Computed values

Q: What does rev-vdW-DF2 give for scission of surface-bound CH3CH2C(C)(O)CHCC into surface-bound CH3CH2C(C)O and CHCC on Ru(10-15)?
A: The stretched C–C distance of the dissociating bond in the transition state is 2.24 Å, the magnitude of the TS imaginary frequency with the slab atoms held fixed is 488 cm⁻¹, the q_Bader(ads) at the TS is -1.60 e and the ΔE_ZPE‡ for the forward reaction is -0.09 eV.

Q: What does rev-vdW-DF2 give for the reaction CHCHC* → CHC* + CH* on Rh(111)?
A: The stretched C–C distance of the dissociating bond in the transition state is 2.00 Å, the magnitude of the TS imaginary frequency with the slab atoms held fixed is 486 cm⁻¹, the q_Bader(ads) at the TS is -0.58 e and the ΔE_ZPE‡ for the forward reaction is -0.11 eV.

Task: estimate the rev-vdW-DF2 result for scission of surface-bound CCHCHCC into surface-bound CHCC and CHC on Mo(111) (remark: a much lower path may exist).
Answer: stretched C–C distance of the dissociating bond in the transition state 1.85 Å, magnitude of the TS imaginary frequency with the slab atoms held fixed 271 cm⁻¹, q_Bader(ads) at the TS -2.93 e and ΔE_ZPE‡ for the forward reaction -0.14 eV

Q: What does rev-vdW-DF2 give for scission of surface-bound CH2CH into surface-bound CH2 and CH on Ni(111)?
A: The stretched C–C distance of the dissociating bond in the transition state is 1.93 Å, the magnitude of the TS imaginary frequency with the slab atoms held fixed is 466 cm⁻¹, the q_Bader(ads) at the TS is -0.64 e and the ΔE_ZPE‡ for the forward reaction is -0.09 eV.

Q: What does rev-vdW-DF2 give for ring opening of adsorbed cyclo[CCCH(O)CHCHCH] to CHCHCHCCCHO* on Ir(211)?
A: The stretched C–C distance of the dissociating bond in the transition state is 2.22 Å, the magnitude of the TS imaginary frequency with the slab atoms held fixed is 410 cm⁻¹, the q_Bader(ads) at the TS is -0.81 e and the ΔE_ZPE‡ for the forward reaction is -0.09 eV.

Task: estimate the rev-vdW-DF2 result for breakdown of CH2C already adsorbed on Si-terminated CoSi2(111) into CH2* and adsorbed C (remark: the surface itself rearranges).
Answer: stretched C–C distance of the dissociating bond in the transition state 2.06 Å, magnitude of the TS imaginary frequency with the slab atoms held fixed 353 cm⁻¹, q_Bader(ads) at the TS -2.21 e and ΔE_ZPE‡ for the forward reaction -0.04 eV

Q: What does rev-vdW-DF2 give for the splitting of surface-bound CHCCHCHC into surface-bound CHCHC and CHC on the nitrogen-terminated (10-11) face of the epsilon phase of TaN (remark: the barrier may be far too high, as the path may not begin at the reactant's lowest pose)?
A: The stretched C–C distance of the dissociating bond in the transition state is 1.93 Å, the magnitude of the TS imaginary frequency with the slab atoms held fixed is 286 cm⁻¹, the q_Bader(ads) at the TS is -2.03 e and the ΔE_ZPE‡ for the forward reaction is -0.03 eV.

Q: What does rev-vdW-DF2 give for the CHCCHCHC* → CCHCHC* + CH* reaction on aluminum-terminated γ-TiAl(110)?
A: The stretched C–C distance of the dissociating bond in the transition state is 2.07 Å, the magnitude of the TS imaginary frequency with the slab atoms held fixed is 398 cm⁻¹, the q_Bader(ads) at the TS is -4.67 e and the ΔE_ZPE‡ for the forward reaction is -0.07 eV.

Q: What does rev-vdW-DF2 give for the reaction (Cp)* → CHCHCHCHCH* on Si-terminated MnP-type RhSi(011) (axes b < a < c)?
A: The stretched C–C distance of the dissociating bond in the transition state is 2.73 Å, the magnitude of the TS imaginary frequency with the slab atoms held fixed is 129 cm⁻¹, the q_Bader(ads) at the TS is -1.28 e and the ΔE_ZPE‡ for the forward reaction is -0.11 eV.

Q: What does rev-vdW-DF2 give for the surface reaction c-C6(ads) → chain-C6(ads) on NiSi2(111) with Si termination (chain-C6: a chain of bare carbon atoms, ring-C6: a ring of bare carbon atoms)?
A: The stretched C–C distance of the dissociating bond in the transition state is 1.99 Å, the magnitude of the TS imaginary frequency with the slab atoms held fixed is 420 cm⁻¹, the q_Bader(ads) at the TS is -2.86 e and the ΔE_ZPE‡ for the forward reaction is -0.07 eV.

Q: What does rev-vdW-DF2 give for the reaction CCHCHCHC* → CHCHCHC* + C* on Si-terminated hexagonal MoSi2(10-11) (remark: the saddle has no imaginary mode on a rigid slab; the surface itself rearranges; the barrier may be too low, as DFT didn't follow the whole path)?
A: The stretched C–C distance of the dissociating bond in the transition state is 2.56 Å, the q_Bader(ads) at the TS is -4.42 e and the ΔE_ZPE‡ for the forward reaction is -0.11 eV.

Q: What does rev-vdW-DF2 give for the reaction CH3C* → CH3* + C* on Al/Sc-terminated Al3Sc(111)?
A: The stretched C–C distance of the dissociating bond in the transition state is 2.17 Å, the magnitude of the TS imaginary frequency with the slab atoms held fixed is 508 cm⁻¹, the q_Bader(ads) at the TS is -2.50 e and the ΔE_ZPE‡ for the forward reaction is -0.09 eV.

Q: What does rev-vdW-DF2 give for the reaction CCHCHCHC* → CHCHC* + CHC* on Si-terminated Mo3Si(110)?
A: The stretched C–C distance of the dissociating bond in the transition state is 2.14 Å, the magnitude of the TS imaginary frequency with the slab atoms held fixed is 322 cm⁻¹, the q_Bader(ads) at the TS is -3.22 e and the ΔE_ZPE‡ for the forward reaction is -0.09 eV.

Task: estimate the rev-vdW-DF2 result for breakdown of CCN already adsorbed on Al-terminated Al3Ta(110) into CN* and adsorbed C (remark: the saddle has no imaginary mode on a rigid slab; the barrier may be too low, as DFT didn't follow the whole path).
Answer: stretched C–C distance of the dissociating bond in the transition state 2.38 Å and ΔE_ZPE‡ for the forward reaction -0.06 eV

Q: What does rev-vdW-DF2 give for CH2CCHCCH(ads) → CH2CCHC(ads) + CH(ads) on NiSi(010) (Ni–Si termination, axis order b < a < c)?
A: The stretched C–C distance of the dissociating bond in the transition state is 2.55 Å, the magnitude of the TS imaginary frequency with the slab atoms held fixed is 296 cm⁻¹, the q_Bader(ads) at the TS is -3.06 e and the ΔE_ZPE‡ for the forward reaction is -0.09 eV.

Q: What does rev-vdW-DF2 give for decomposition of adsorbed CHCCH to adsorbed CHC and adsorbed CH on N/Ti-terminated TiN(100)?
A: The stretched C–C distance of the dissociating bond in the transition state is 1.99 Å, the magnitude of the TS imaginary frequency with the slab atoms held fixed is 333 cm⁻¹, the q_Bader(ads) at the TS is -0.43 e and the ΔE_ZPE‡ for the forward reaction is -0.02 eV.

Q: What does rev-vdW-DF2 give for the reaction CH3CH* → CH3* + CH* on Ru/Si-terminated CsCl-type RuSi(110)?
A: The stretched C–C distance of the dissociating bond in the transition state is 1.97 Å, the magnitude of the TS imaginary frequency with the slab atoms held fixed is 496 cm⁻¹, the q_Bader(ads) at the TS is -0.99 e and the ΔE_ZPE‡ for the forward reaction is -0.04 eV.

Q: What does rev-vdW-DF2 give for the reaction chain-C6* → CCCCC* + C* on Al-terminated θ-CuAl2(001) (chain-C6: a chain of bare carbon atoms) (remark: the surface itself rearranges)?
A: The stretched C–C distance of the dissociating bond in the transition state is 2.22 Å, the magnitude of the TS imaginary frequency with the slab atoms held fixed is 315 cm⁻¹, the q_Bader(ads) at the TS is -4.96 e and the ΔE_ZPE‡ for the forward reaction is -0.04 eV.